First-principles data

With r2SCAN, we obtain for scheelite VScO$_{4}$ an energy separation between the two highest valence bands of 0.00 eV.
Calculations on AcSAt in R-3m with r²SCAN+rVV10 yield an energy separation between the two highest valence bands of 0.32 eV.
Calculations on NaMgRhF6 in P-31c with r2SCAN yield an energy separation between the two highest valence bands of 0.00 eV.
Calculations on CaLiOCl in P6$_{3}$mc, #186 with r2SCAN yield an energy separation between the two highest valence bands of 0.00 eV.
With r2SCAN, we obtain for Nd$_{3}$WO$_{9}$B in P6$_{3}$, #173 an energy separation between the two highest valence bands of 0.00 eV.
With r2SCAN, we obtain for Zn$_{2}$CdS$_{3}$ in Cc, #9 an energy separation between the two highest valence bands of 0.00 eV.
With r²SCAN+rVV10, we obtain for Tb$_{2}$SmCs$_{3}$Te$_{6}$ in C2/m, #12 an energy separation between the two highest valence bands of 0.00 eV.
With r2SCAN, we obtain for VKTeO$_{6}$ in P$\bar{3}$1c, #163 an energy separation between the two highest valence bands of 0.00 eV.
With r²SCAN+rVV10, we obtain for Tl3YBi2S6 in C2/m an energy separation between the two highest valence bands of 0.64 eV.
With r2SCAN, we obtain for HgAg$_{2}$GeSeS$_{3}$ in Cm, #8 an energy separation between the two highest valence bands of 0.01 eV.
With r2SCAN, we obtain for TaMg$_{2}$AcN$_{4}$ in Pmn2$_{1}$, #31 an energy separation between the two highest valence bands of 0.00 eV.
With r2SCAN, we obtain for CuPF$_{6}$ in Fm$\bar{3}$m, #225 an energy separation between the two highest valence bands of 0.00 eV.
With r2SCAN, we obtain for CdZn2O3 in Cc an energy separation between the two highest valence bands of 0.00 eV.
Calculations on GaInK$_{2}$Br$_{4}$ in P2/m, #10 with r²SCAN+rVV10 yield an energy separation between the two highest valence bands of 0.51 eV.
With r²SCAN+rVV10, we obtain for CsGeNbS5 in P-1 an energy separation between the two highest valence bands of 0.00 eV.
With r2SCAN, we obtain for In$_{6}$Sr$_{2}$RaO$_{12}$ in P$\bar{6}$, #174 an energy separation between the two highest valence bands of 0.00 eV.
With r²SCAN+rVV10, we obtain for AlInZnTe$_{2}$Se$_{2}$ in P1, #1 an energy separation between the two highest valence bands of 0.19 eV.
Calculations on InSc$_{2}$Na$_{3}$S$_{6}$ in C2/m, #12 with r2SCAN yield an energy separation between the two highest valence bands of 0.00 eV.
Calculations on Mo$_{2}$CeO$_{8}$ in P$\bar{3}$m1, #164 with r²SCAN+rVV10 yield an energy separation between the two highest valence bands of 0.00 eV.
With r2SCAN, we obtain for SrLi$_{2}$AsH in Cmcm, #63 an energy separation between the two highest valence bands of 0.00 eV.
With r2SCAN, we obtain for TiPbO$_{3}$ in P2$_{1}$/c, #14 an energy separation between the two highest valence bands of 0.00 eV.
Calculations on HfHgCl$_{6}$ in R$\bar{3}$, #148 with r²SCAN+rVV10 yield an energy separation between the two highest valence bands of 0.02 eV.
Calculations on HgFr$_{2}$F$_{4}$ in I4/mmm, #139 with r2SCAN yield an energy separation between the two highest valence bands of 0.03 eV.
With r²SCAN+rVV10, we obtain for Ge4Te3Se in R3m an energy separation between the two highest valence bands of 0.18 eV.
Calculations on SmSrKBr$_{6}$ in P$\bar{3}$1c, #163 with r²SCAN+rVV10 yield an energy separation between the two highest valence bands of 0.01 eV.
With r²SCAN+rVV10, we obtain for AcNaSe$_{2}$ in R$\bar{3}$m, #166 an energy separation between the two highest valence bands of 0.08 eV.
With r2SCAN, we obtain for SrVO$_{6}$P in P2$_{1}$/c, #14 an energy separation between the two highest valence bands of 0.00 eV.
Calculations on Hf2NiPdSn2 in Pm with r2SCAN yield an energy separation between the two highest valence bands of 0.01 eV.
With r2SCAN, we obtain for RaBePO$_{4}$F in Cc, #9 an energy separation between the two highest valence bands of 0.00 eV.
With r²SCAN+rVV10, we obtain for the rubidium samarium copper selenide RbSm2CuSe4 in Cmcm an energy separation between the two highest valence bands of 0.04 eV.
With r2SCAN, we obtain for α-Mg$_{2}$P$_{2}$O$_{7}$ an energy separation between the two highest valence bands of 0.03 eV.
Calculations on ZnLuPO in R$\bar{3}$m, #166 with r2SCAN yield an energy separation between the two highest valence bands of 0.00 eV.